Computed values

We ran MACE-MPA-0 (machine-learned potential) on ScGa2AlO6 (space group R3) (+1% uniaxial strain along [11-20]) and found that its strain energy Es is 0.774 meV per atom and its stress along the uniaxial loading direction (positive for tension) is 2.459 GPa. We ran PET-OMAD-S (machine-learned potential) on cubic cobalt monoaluminide (CoAl) (space group P2₁3, no. 198) and found that its average volume per atom is 11.7 A^3/atom. When cubic SnAu₂Ag (space group F4̄3m, no. 216) is calculated with PBE, the mean Fermi velocity ⟨vF⟩ is 9.472 10⁵ m/s. We ran PBE on cubic Al₄As₃P (space group P4̄3m, no. 215) and found that its hole eff. mass (directional harmonic avg.) is 0.254 m_e, its G_Hill is 41.35 GPa, its VRH Young's modulus is 103.9 GPa, its C11 is 109.0 GPa and its C12 is 51.98 GPa. When orthorhombic MoReO₆ (space group Pmm2, no. 25) (-4.5% uniaxial strain parallel to [010]) is calculated with PBEsol, the average volume per atom is 13.2 A^3/atom. When trigonal Mo₂W₂Se₇Te (space group P3m1, no. 156) is calculated with PBE+D3(BJ), the lowest optical phonon frequency at Γ (imaginary shown as negative) is 18.87 1/cm. When orthorhombic MoWO₆ (space group Amm2, no. 38) ((001) plane strained biaxially by +1%) is calculated with PBEsol, the longest Mo bond length in the first coordination shell is 1.899 Å and the lattice strain Δd/d0 of the (001) planes is -0.953 %. We ran PET-MAD-S 1.6 (machine-learned potential) on Ti₂CSn MAX phase ((0001) plane strained biaxially by +0.8%) and found that its lowest optical phonon frequency at Γ (imaginary shown as negative) is 58.75 1/cm. When orthorhombic NbTi (space group Cmmm, no. 65) ((010) plane strained biaxially by +3%) is calculated with PBE, the longest Ti bond length in the first coordination shell is 2.922 Å and the lattice strain Δd/d0 of the (010) planes is -3.553 %. We ran PBE on 8H-carborundum ((0001) plane strained biaxially by -0.8%) and found that its effective mass of electrons is 0.38 m_e. Experiment gives unstrained SiC (alpha, wurtzite, P63mc) an electron mass of 0.6 m_e (300 K). We ran PBE on trigonal Ni₃PdSi₂ (space group P3̄m1, no. 164) (3 GPa) and found that its lattice constant a is 3.937 Å, its c is 5.253 Å, its mass density is 7.976 g/cm3, its mean nearest-neighbor separation is 2.381 Å, its shortest Si nearest-neighbour distance is 2.273 Å and its longest Si bond length in the first coordination shell is 2.837 Å. When tetragonal Mo₂Ti (space group I4/mmm, no. 139) is calculated with EAM (force field), the lowest optical phonon frequency at Γ (imaginary shown as negative) is 177.9 1/cm. When monoclinic SnGe₂SiO₈ (space group C2/m, no. 12) ((001) plane strained biaxially by +1.5%) is calculated with rigid-ion Morse (force field), the strain energy Es is 6.428 meV per atom and the half-trace of the in-plane stress tensor (compression negative) is 6.931 GPa. We ran PET-OMat-S (machine-learned potential) on monoclinic CuCo₆W₃Nb₃ (space group Cm, no. 8) and found that its lowest optical phonon frequency at Γ (imaginary shown as negative) is 83.84 1/cm. When rhombohedral GaInNSb (space group R3m, no. 160) (under biaxial strain of +2% in the (0001) plane, other dimensions fixed) is calculated with PBE, the average DOS within approximately ±0.2 eV of the Fermi level is 0.197 states/eV per atom and the half-trace of the in-plane stress tensor (compression negative) is 2.650 GPa. When Na2SrPbS4 (space group I-42m) is calculated with PBEsol+D3(BJ) (remark: doubtful: it includes the strain energy of another functional's geometry), the E_f is -1.11 eV per atom.